Computed values

Formula & Symmetry & System & Functional & Remark & Result \\
\hline
the gas-phase reaction Si2H6 + HF → SiH3F + SiH4 & - & - & transition-state theory on ωB97M-V//PBE0-D3(BJ) & not checked against measurements; the barrier from the reactants' complex may be much higher & log10 of the rate per molecule in s⁻¹ under 100 Pa of the co-reactant (200 °C) -12.3; log10 of the rate per molecule in s⁻¹ under 100 Pa of the co-reactant (300 °C) -9.5; log10 of the rate per molecule in s⁻¹ under 100 Pa of the co-reactant (400 °C) -7.5 \\
Ba2 Ge4 Ir4 Mg1 & Cmcm & r2SCAN structure, axes b < a < c & HSE06 + Boltzmann transport with a constant mean free path & not checked against measurements & transverse orbital magnetoresistance Δρ/ρ (averaged over three axes, with field times mean free path at 100 T nm) 3.6 %; transverse orbital magnetoresistance Δρ/ρ (averaged over three axes, with field times mean free path at 1000 T nm) 95 %; longitudinal orbital magnetoresistance Δρ/ρ (averaged over three axes, with field times mean free path at 100 T nm) 2.2 %; longitudinal orbital magnetoresistance Δρ/ρ (averaged over three axes, with field times mean free path at 1000 T nm) 35 % \\
(1̄11)-oriented monoclinic HfO₂ after surface hydroxylation (2.3 × 10¹⁴ terminal and 2.3 × 10¹⁴ bridging OH groups/cm²) & - & N atom (in C6H18HfN3; bonded to 2 C and Hf) of the adsorbed product of the step O-H* + HfCp(NMe2)3 → O-Hf(NMe2)3* + CpH, coverage 0.76 per nm² & r2SCAN+rVV10 & the product may have lower forms & bond length N-C 1.45 Å; bond length N-Hf 2.06 Å; height above the adsorbate-free surface's top heavy atom 2.9 Å \\
Ir(MeCp)(chd) adsorbed on Ir(211) & - & chd: 1,3-cyclohexadiene & rev-vdW-DF2 & this method missed its lab check on binding energies; some starts fell apart, so it may be short-lived & harmonic free energy of adsorption at 10 Pa (200 °C) -3.44 eV; harmonic free energy of adsorption at 10 Pa (300 °C) -3.12 eV; harmonic free energy of adsorption at 10 Pa (400 °C) -2.80 eV \\
hydroxylated cubic bixbyite In₂O₃(111) (3.4 bridging OH/nm²) & - & surface O atom (bonded to In, and to Mo of the adsorbate; 0.8 Å above the adsorbate-free surface's top heavy atom) beside the adsorbed product of the step O-H* + MoO2Cl2 → O-MoO2Cl* + HCl, coverage 0.56 per nm² & r2SCAN ΔSCF on r2SCAN+rVV10 geometries & its lab check passed, but had no case like this; the product may have lower forms & initial-state part of the O 1s shift (relative to the substrate's own line) 1.88 eV \\
clean Cu(111) surface & - & reaction [C4H8S]H* + RuO4 → [C4H8S]ORuO2(OH)* at a full inhibitor layer of butanethiol (bound by BuSH → C4H9S* + ½ H2; 6.1 per nm²), 1.48 nm² cell, gas at 10 Pa & transition-state theory on r2SCAN+rVV10 & not checked against measurements; an unconfirmed saddle; the adsorbed precursor is ionized, so this holds only at about one per cell; with estimated vibrations & log10 of the prefactor of the reaction from the adsorbed state in s⁻¹ (250 °C) 12.3; log10 of the rate constant of the reaction from the adsorbed state in s⁻¹ (250 °C) 0.3 \\
the reaction cyclo[CCCCH(O)CHCH]* → CCHCHCH(O)CC* on Mo(321) & - & - & RPBE//rev-vdW-DF2 & the barrier may be too low, as DFT didn't follow the whole path & activation barrier from the adsorbed reactant 0.66 eV \\
bare Ru(0001) & - & reaction C6H13S* → C6H12 + SH* at a full inhibitor layer of hexanethiol (bound by HexSH → C6H13S* + ½ H2; 5.7 per nm²), 1.57 nm² cell & optB88-vdW//r2SCAN+rVV10 & r2SCAN+rVV10 missed its lab check on layers' densities and losses; other bonds change too & reaction energy (to the separated products) 2.08 eV; desorption energy of the gaseous product 0.78 eV \\
Ga1 Lu1 Pt1 & Pnma & r2SCAN structure, axes b < a < c & HSE06 hybrid DFT & - & ballistic conductance per area (across the (001) plane) 0.379 ×10¹⁵ S/m²; ballistic conductance per area (across the (100) plane) 0.581 ×10¹⁵ S/m²; ballistic conductance per area (across the (010) plane) 0.511 ×10¹⁵ S/m²; ballistic conductance per area (across the (110) plane) 0.561 ×10¹⁵ S/m²; ballistic conductance per area (across the (101) plane) 0.535 ×10¹⁵ S/m²; ballistic conductance per area (across the (011) plane) 0.487 ×10¹⁵ S/m² \\
MoOCl₄* + SiI₃* → MoOCl₃* + SiClI₃* on tetragonal MoSi₂(112) (Si termination) & - & - & rev-vdW-DF2 & the surface itself rearranges; a much lower path may exist & Mo-Cl distance in the transition state (breaking bond) 2.49 Å; Cl-Si distance in the transition state (forming bond) 2.36 Å; magnitude of the transition state's imaginary frequency (rigid slab) 44 cm-1; net Bader charge on the adsorbate in the transition state -1.87 e; zero-point correction to the forward barrier -0.02 eV \\
Cu2O(100) with 5.6 bridging OH per nm² (a model of copper's native oxide) & - & reaction O-H* + Ru(EtCp)(dmpd) → O-Ru(dmpd)* + EtCpH (Ru(EtCp)(dmpd) = (2,4-dimethylpentadienyl)(ethylcyclopentadienyl)ruthenium), 1.43 nm² cell & optB88-vdW//r2SCAN+rVV10 & r2SCAN+rVV10 missed its lab check on barriers; a higher saddle may lie on the way & transition-state energy (relative to the separated reactants) 0.68 eV \\
the gas-phase reaction MoO2I2 → MoOI2 + O & - & - & r2SCAN-D4//PBE0-D3(BJ) & not checked against measurements & bond dissociation enthalpy at 298 K 618.9 kJ/mol \\
amorphous In-Ga-Zn oxide (In:Ga:Zn = 1:3:2) & - & Ga atom (bonded to 4 O; 3.40 Å from the defect) at an O vacancy (charge +2; the missing O was bonded to 1 In, 1 Ga and 1 Zn; nearest metals Zn at 2.4 Å, In at 2.5 Å, Ga at 2.8 Å, Zn at 3.1 Å and Zn at 3.3 Å) & r2SCAN meta-GGA & not checked against measurements; a learned potential made the glass; without the cell's charged background, about 0.2 eV higher per unit of positive charge; with the core hole its sign may differ & initial-state Ga 1s binding-energy shift (relative to its element's mean in the defect-free film) -0.10 eV; initial-state Ga 1s binding-energy shift (relative to the same atom without the defect) -0.05 eV \\
Au2 Ni4 Si7 & C2/m & r2SCAN structure, axes b < c < a & PBEsol + Boltzmann transport with a constant mean free path & the same calculation in r2SCAN missed its lab check; so anisotropic that a polycrystal's value can lie far from the mean & ordinary weak-field Hall coefficient at 295 K (negative if electron-like) (averaged over directions) 7.22 ×10⁻¹⁰ m³/C \\
gas-phase reaction InCl(NMe2)2 → In(NMe2)2 + Cl & - & - & a collision-limit estimate on ωB97M(2)//PBE0-D3(BJ) & not checked against measurements; a structure keeps a stray imaginary mode & log10 of an upper bound on the high-pressure rate constant in s⁻¹ (200 °C) -26.8; log10 of an upper bound on the high-pressure rate constant in s⁻¹ (300 °C) -19.1; log10 of an upper bound on the high-pressure rate constant in s⁻¹ (400 °C) -13.7 \\
β-Si₃N₄(0001) surface with 6.0 NH₂/nm² and 6.0 NH/nm² & - & reaction N-H* + SiH3(NSi2H6) → N-SiH2(NSi2H6)* + H2 (first ligand exchange), 1.50 nm² cell & r2SCAN+rVV10 & - & zero-point correction to the activation barrier (from the adsorbed state) -0.11 eV; zero-point correction to the transition-state energy (relative to the separated reactants) -0.07 eV; zero-point correction to the adsorption energy before reaction 0.04 eV; zero-point correction to the reaction energy (from the separated reactants to the separated products) -0.18 eV \\
Al & Fm-3m & in uniaxial strain normal to (100), lateral lattice held & DFT (PBEsol) & - & true tensile stress (at 1.2% tensile strain) 1.37 GPa; true tensile stress (at 3% tensile strain) 3.21 GPa; true tensile stress (at 6% tensile strain) 5.74 GPa; true tensile stress (at 9% tensile strain) 7.68 GPa; true tensile stress (at 12% tensile strain) 9.20 GPa; true tensile stress (at 15% tensile strain) 10.4 GPa \\
the gas-phase dissociative ionization e⁻ + SiH3(NH2) → SiH2(NH2)⁺ + H + 2 e⁻ & - & - & r2SCAN-D4//ωB97X-D3(BJ) & not checked against measurements & thermochemical threshold energy at 0 K 10.48 eV \\
gaseous TiCp2 & - & name: bis(cyclopentadienyl)titanium & PBE0-D3(BJ)//ωB97X-D3(BJ) & not checked against measurements & vertical ionization energy 5.88 eV; adiabatic ionization energy 5.75 eV \\
the intermediate in the aqueous cleavage of the Si-C bond of Si(OH)3-CH2Cl (a cluster model of a low-k film, as made or after a plasma) by OH⁻ & - & 3 further explicit waters, etchant at 1 mol/L, associative path; at this point: adduct & B3LYP-D4/C-PCM & - & Si-C distance (bond to the leaving group) 1.968 Å \\
clean Si(001)-(2×1) modelled with a four-dimer supercell & - & reaction SiHCl3(g) → SiHCl2* + Cl* (dissociative adsorption; the two halves go to the two atoms of one dimer) at whichever two nearby dimer atoms give the lowest path (bare Si and bare Si), 1.18 nm² cell & transition-state theory on rev-vdW-DF2//r2SCAN+rVV10 & r2SCAN+rVV10 missed its lab check on barriers & log10 of the rate constant of crossing the barrier in s⁻¹ (from the adsorbed state, 800 °C) 11.1; log10 of the rate constant of crossing the barrier in s⁻¹ (from the adsorbed state, 1000 °C) 11.2 \\
ZrO₂ in the polar orthorhombic Pca2_1 structure with La replacing 6.25% and Ga replacing 6.25% of the cations, charge-balanced by vacancies on 3.12% of the O sites & - & stress-free, one quasi-random Zr28La2Ga2O62 cell, single domain, axis 1 the long one and 3 along the polarization as counted from fluorite & r2SCAN meta-GGA & not checked against measurements; the polar phase is strongly distorted & elastic constant C11 263 GPa; elastic constant C22 352 GPa; elastic constant C33 356 GPa; elastic constant C23 128 GPa; elastic constant C13 88 GPa; elastic constant C12 114 GPa \\
the gas-phase insertion Si(CH3)4 + SiH2 → CH3SiH2Si(CH3)2CH3 & - & - & ωB97M-V//ωB97X-D3(BJ) & - & Eckart tunneling factor at the highest transition state (100 °C) 1.1; Eckart tunneling factor at the highest transition state (200 °C) 1; Eckart tunneling factor at the highest transition state (300 °C) 1; Eckart tunneling factor at the highest transition state (400 °C) 1 \\
gas-phase reaction Ru(acac)3 + NH3 → Ru(NH2)(acac)2 + Hacac & - & acac: acetylacetonato & transition-state theory on PBE0-D3(BJ) & not checked against measurements; the saddle lies below the separated products; a lower saddle may have been missed; the barrier from the reactants' complex may be much higher & log10 of the rate per molecule in s⁻¹ under 100 Pa of the co-reactant (200 °C) -9.0; log10 of the rate per molecule in s⁻¹ under 100 Pa of the co-reactant (300 °C) -6.9; log10 of the rate per molecule in s⁻¹ under 100 Pa of the co-reactant (400 °C) -5.5 \\
Si₂₇C₁₈O₄₅H₅₄ model of porous organosilicate glass (SiCOH) with two methyls for every three silicon atoms & - & reaction Si-CH3 + NH3 → Si-NH2 + CH4 of one molecule with one Si-CH3 bond, mean over 3 typical bonds & rev-vdW-DF2 on r2SCAN+rVV10 geometries & the same calculation in r2SCAN+rVV10 missed its lab check on reaction energies; the glass is a bond-switching model & reaction energy (from the free gas and the empty glass, with the by-product removed to the gas, negative if favourable) -0.61 eV \\
bare monoclinic ZrO2(-111) & - & etch step CHF3(g) → CHF2 (on 1 O and 1 Zr) + F (on 2 Zr) (CHF3 breaking its C-F bond), 1.33 nm² cell & r2SCAN+rVV10 & - & zero-point correction to the adsorption energy before reaction 0.03 eV; zero-point correction to the reaction energy (from the separated reactants to the product) 0.01 eV \\
the gas-phase dissociation NbO(OH)3⁻ → Nb(OH)3 + O⁻ & - & - & ωB97M-V//ωB97X-D3(BJ) & not checked against measurements; a ground state's spin is unsure & dissociation energy at 0 K 6.41 eV \\
interstitial O in amorphous In-Ga-Zn oxide (In:Ga:Zn = 1:1:2) & - & at a site where it rests at charge 0 as a peroxide ion, with O bonded to Ga at 1.90 Å, In at 2.47 Å, and O bonded to Ga at 1.89 Å, Zn at 2.03 Å, Fermi level at the conduction band minimum, against ½O2 & DD-PBE0 & a learned potential made the glass; not checked against measurements, and a related check on crystals missed; a single hole may be bound too weakly; one site in one model; a lower form of another sort isn't counted & formation energy (charge -1) 0.67 eV \\
first intermediate in the aqueous cleavage of the Si-O bond of SiF3-OSi(CH3)3 (a cluster model of a silylated oxide or low-k film) by OH⁻ & - & 3 further explicit waters, etchant at 1 mol/L, associative path; at this point: adduct & B3LYP-D4/C-PCM & - & Si-O distance (bond to the leaving group) 1.640 Å \\
InGaZnO4 & P2/m & Al on Zn's site next to interstitial O, Ga and Zn ordered in rows, charge -1, on the O site with 2 Ga at 1.89 to 1.90 Å and 2 Zn at 1.99 to 2.34 Å & r2SCAN meta-GGA & such values missed their lab check, which had only other elements & initial-state Zn 2p binding-energy shift from the perfect crystal (one atom 2.3 Å from the defect's centre) -0.48 eV; initial-state Ga 2p binding-energy shift from the perfect crystal (one atom 2.5 Å from the defect's centre) -0.66 eV; initial-state Ga 2p binding-energy shift from the perfect crystal (one atom 2.6 Å from the defect's centre) -0.57 eV; initial-state Zn 2p binding-energy shift from the perfect crystal (one atom 3.2 Å from the defect's centre) -0.80 eV; initial-state Zn 2p binding-energy shift from the perfect crystal (one atom 3.3 Å from the defect's centre) -0.48 eV \\
regular Al-O bond near the interface of Al2O3 on Ga-terminated GaAs(001) & - & 1.2 Å into the amorphous Al2O3 from interface 1, the upper cation-terminated (001) face of GaAs against Al2O3, total charge 0, reaction: Al-O + H2O → Al-OH + H-O & r2SCAN + transition-state theory with a kT/h prefactor & one path at one site in one model; not checked against measurements & log10 of the zero-point-corrected forward rate per second (at 125 °C) 1.8; log10 of the zero-point-corrected forward rate per second (at 400 °C) 6.5 \\
[ZrF(H₂O)₇]3+ + F- = [ZrF₂(H₂O)₆]2+ + H₂O (aqueous) & - & - & ωB97M-V/SMD//B3LYP-D4 with 12 explicit outer waters & this method missed its lab check; the method's mean absolute error on like measurements is 1.8 log units & log10 of the binding constant at 25 °C 8.8; standard Gibbs energy of reaction at 25 °C -50.2 kJ/mol \\